The recoil ejection of HfF from the surface of HfO2(-111) in its monoclinic phase, terminated by 2.3 terminal and 2.3 bridging OH per square nanometre, with OH then replaced by F at a density of 4.6 per square nanometre (collective outward surface-normal recoil of 19.54 eV on HfF with its co-shared ligands, 5 Hf-O, 1 Hf-F and 1 F-Hf substrate bonds, Hf 1.19 Å below the highest atom, 1.31 nm² cell, 0 K, one trajectory, ejecta = kicked atoms and ligands that came along, less those that separated) was studied in r2SCAN molecular dynamics (remark: may be off, as the trajectory didn't conserve energy well), where its spin moment integrated in the departing fragment's atomic spheres at 147.75 fs equals 0.00 Bohr magnetons, its spin moment integrated in the departing fragment's atomic spheres at 201.37 fs equals 0.00 Bohr magnetons and its spin moment integrated in the departing fragment's atomic spheres at 270 fs equals 0.00 Bohr magnetons.